When the (110) surface of cubic Ra<sub>2</sub>PdAu in Fm-3m, cubic is calculated with r2SCAN, the work function is 2.11 eV.